Computed values

According to PET-OMat-S (machine-learned potential), ScAsS3 (R3c) has a mean atomic volume of 24.0 Å3/atom.